Computed values

Calculations on WVTe4 in Cm with rVV10 yield a formation energy of -0.11 eV/atom.
Calculations on hexagonal ZnIn$_2$S$_4$ in #164 with vdW-DF (remark: doubtful: it includes the strain energy of another functional's geometry) yield a formation energy of -0.70 eV/atom.
Calculations on LiAgAl$_2$Se$_4$ in #82 with MACE-MPA-0 (machine-learned potential) yield a formation energy of -0.86 eV/atom.
With TPSS, we obtain for MgZr$_2$ScRu$_2$ in #139 (remark: doubtful: it includes the strain energy of another functional's geometry) a formation energy of -0.42 eV/atom.
With DFT-PBEsol, we obtain for MgBe$_3$Te$_4$ in #215 a formation energy of -0.40 eV/atom.
Calculations on Zr2O in P-3m1 with mBEEF yield a formation energy of -1.88 eV/atom.
Calculations on Pd2Ni2GeTi in P4mm with PET-OMat-S (machine-learned potential) yield a formation energy of -0.37 eV/atom.
With DFT (LDA), we obtain for NiAs-type MgS in P63/mmc a formation energy of -1.57 eV/atom. In the lab, MgS (Fm-3m) shows a formation enthalpy of -346 kJ/mol (298.15 K).
Calculations on LuVBiO in #51 with r²SCAN+D3(BJ) yield a formation energy of -1.63 eV/atom.
With r²SCAN+rVV10, we obtain for Ta2WVS8 (tantalum tungsten vanadium sulfide) in #156 a formation energy of -1.14 eV/atom.
With DFT-r2SCAN, we obtain for TiNiAl4 in I212121 a formation energy of -0.31 eV/atom.
With DFT (LDA), we obtain for GaPd$_6$Te in #123 a formation energy of -0.35 eV/atom.
Calculations on H$_4$Hg$_2$As$_2$BrCl in #25 with DFT (LDA) (remark: doubtful: it includes the strain energy of another functional's geometry) yield a formation energy of -0.21 eV/atom.
Calculations on CdMg$_7$S$_6$Se$_2$ in #156 with DFT (LDA) (remark: doubtful: it includes the strain energy of another functional's geometry) yield a formation energy of -1.35 eV/atom.
With GAM, we obtain for CdHg2Zn2Se5 in R3m (R3m order with 12% unlike pairs) (remark: doubtful: it includes the strain energy of another functional's geometry) a formation energy of -0.28 eV/atom.
With DFT-r2SCAN, we obtain for USn in Pm-3m a formation energy of -0.18 eV/atom.
Calculations on Ru$_2$Co$_3$Ni in #6 with DFT-PBEsol yield a formation energy of 0.11 eV/atom.
Calculations on Co$_8$BC$_3$ in #12 (spins ferromagnetic) with DFT-HSE06 (remark: doubtful: it includes the strain energy of another functional's geometry) yield a formation energy of 0.38 eV/atom.
Calculations on ScCu5Sb in P4/mmm with DFT-r2SCAN yield a formation energy of 0.07 eV/atom.
With LAK, we obtain for CaTl$_2$Se$_2$O$_8$ in #166 (remark: doubtful: it includes the strain energy of another functional's geometry) a formation energy of -1.42 eV/atom.
With rVV10, we obtain for Pb$_2$As$_2$S$_3$Po$_2$ in #164 a formation energy of -0.31 eV/atom.
Calculations on CuAlSeTe in R3m with WC (remark: doubtful: it includes the strain energy of another functional's geometry) yield a formation energy of -0.27 eV/atom.
With DFT-PBEsol, we obtain for Ti$_3$VSi$_2$N$_2$ in #164 a formation energy of -1.27 eV/atom.
With DFT-PBEsol, we obtain for Cu$_2$HgSiSeTe$_3$ in #8 a formation energy of -0.13 eV/atom.